Simulation summary

Crystal  Space group  Case  Method  Remark  Result
L12 PtNi3  Pm-3m  Ca substituting for Pt, 1 in 8  DFT (PBEsol)  -  D(E) averaged from about 0.4 eV below to about 0.4 eV above E_F 1.474 states/eV per atom; spin polarisation near the Fermi level -50.79 %; net magnetic moment of the simulation cell (spin only) 17.18 μ_B; max. atomic spin moment m_s 0.664 μ_B
Ti2Ag  I4/mmm, No. 139  -  BEEF-vdW  -  D(E) averaged from about 0.4 eV below to about 0.4 eV above E_F 0.856 states/eV per atom
SrMgPdZn  R3m, No. 160  point defect Ca_{Sr}, 1 out of 13  MS0  -  D(E) averaged from about 0.4 eV below to about 0.4 eV above E_F 0.476 states/eV per atom
SnSi3C  C2/m, No. 12  neutral point defect Vac_{Si} (next to 1 C), 30-atom simulation cell  BLYP  -  D(E) averaged from about 0.4 eV below to about 0.4 eV above E_F 0.282 states/eV per atom
BaPtGa  P213, No. 198  neutral point defect Vac_{Ga}, 24-atom simulation cell  optB88-vdW  -  D(E) averaged from about 0.4 eV below to about 0.4 eV above E_F 0.565 states/eV per atom
Sc2PdAg  P4/mmm, No. 123  -  r2SCAN meta-GGA  -  D(E) averaged from about 0.4 eV below to about 0.4 eV above E_F 0.737 states/eV per atom
SrPdMnGe2  I-4m2  neutral Pd-on-Ge antisite, 25-atom cell  DFT (PBEsol)  -  D(E) averaged from about 0.4 eV below to about 0.4 eV above E_F 0.550 states/eV per atom; spin polarisation near the Fermi level 8.37 %; net magnetic moment of the simulation cell (spin only) 15.33 μ_B; max. atomic spin moment m_s 3.474 μ_B
Ca2MgGa3Al4  P-4m2, No. 115  -  optB86b-vdW  -  D(E) averaged from about 0.4 eV below to about 0.4 eV above E_F 0.298 states/eV per atom
Y8As3PS4  R-3m, No. 166  neutral point defect Vac_{S} (site 2 of 2), 32-atom simulation cell  HSE06 hybrid DFT  -  D(E) averaged from about 0.4 eV below to about 0.4 eV above E_F 0.294 states/eV per atom
In3Sn5  Pmmm, No. 47  neutral point defect Sn_{i}, 32-atom simulation cell  HSE06 hybrid DFT  -  D(E) averaged from about 0.4 eV below to about 0.4 eV above E_F 0.451 states/eV per atom
ZrS  P4/nmm, No. 129  point defect W_{Zr}, 1 out of 16  HISS  -  D(E) averaged from about 0.4 eV below to about 0.4 eV above E_F 0.371 states/eV per atom
V3N2  R-3c  neutral V vacancy, 40-atom cell  r2SCAN meta-GGA  -  D(E) averaged from about 0.4 eV below to about 0.4 eV above E_F 0.575 states/eV per atom
Sr3IrN3  P63/m  neutral Sr vacancy, 28-atom cell  HSE06 hybrid DFT  -  D(E) averaged from about 0.4 eV below to about 0.4 eV above E_F 0.397 states/eV per atom
BaAgSi  Immm, No. 71  -  HSE06 hybrid DFT  -  D(E) averaged from about 0.4 eV below to about 0.4 eV above E_F 0.516 states/eV per atom
CoCu3Al5  C2, No. 5  point defect Cd_{Al} (next to 4 Cu), 1 out of 20  HSE06 hybrid DFT  doubtful: the cells may be in different spin or electronic states, so their differences needn't come from the stated change  D(E) averaged from about 0.4 eV below to about 0.4 eV above E_F 0.279 states/eV per atom; spin polarisation near the Fermi level -1.46 %; net magnetic moment of the simulation cell (spin only) 7.807 μ_B; max. atomic spin moment m_s 2.043 μ_B
Ba4Ga3Ge  Pmm2, No. 25  -  SOGGA11  -  D(E) averaged from about 0.4 eV below to about 0.4 eV above E_F 0.828 states/eV per atom